B2 ZrCo (Pm-3m), (110) surface, 6.7 Å film
functional: r2SCAN
remark: not the ground state
magnetization M: 0.23 μ_B/atom

AgCrTe2 (R-3m), (10-10) surface, 3.4 Å film
functional: r2SCAN+SOC
magnetization M: 0.80 μ_B/atom

NbCr2S6 (C2/m)
functional: r2SCAN+rVV10
magnetization M: 0.57 μ_B/atom

Rb2NaCrF6 (Fm-3m)
functional: PBEsol
magnetization M: 0.30 μ_B/atom

KGdTe2 (R-3m)
functional: HSE06
magnetization M: 1.75 μ_B/atom

double perovskite La2FeCoO6(11-20) (R-3), film 8.2 angstroms in thickness
functional: AM05
magnetization M: 0.59 μ_B/atom

Hf5MoFe4(110) (P4/mmm), film 6.6 angstroms in thickness
functional: PBEsol
magnetization M: 0.34 μ_B/atom

VSn2(0001) (P6222), film 7.3 angstroms in thickness
functional: HSE12
magnetization M: 0.98 μ_B/atom

RhCo(001) (C2/m), film 17.3 angstroms in thickness
functional: PBEsol
remark: doubtful
magnetization M: 1.06 μ_B/atom

Fe2IrRh6 (C2/m), (001) surface, 12.9 Å film
functional: PBEsol
magnetization M: 0.64 μ_B/atom

TaVGe (P-62m)
functional: BLYP
magnetization M: 0.38 μ_B/atom

NiCu, (001) film, about 12 Å thick
functional: LDA
magnetization M: 0.12 μ_B/atom

Mn3Ga2Al2 (C2/m)
functional: PBEsol
magnetization M: 0.96 μ_B/atom

Sc2Fe3Cu(10-10) (P63/mmc), film 8.3 angstroms in thickness
functional: PBEsol
magnetization M: 0.81 μ_B/atom

CoGe (R-3m)
functional: mBEEF
magnetization M: 0.46 μ_B/atom

UNI (P4/nmm), 2D slab, 2-layer
functional: LDA+U
magnetization M: 0.67 μ_B/atom